{"compound": "aqueous [MoCl(OH)(H2O)4]⁺", "system": "octahedral, quartet", "method": "ωB97M-V/SMD//B3LYP-D4 with no outer waters", "bond order between molybdenum and chlorine from Wiberg analysis": 0.62, "Mo–OH Wiberg bond index": 0.69, "lowest Mo–H2O bond order (Wiberg)": 0.27, "WBI_max(Mo–OH₂)": 0.34}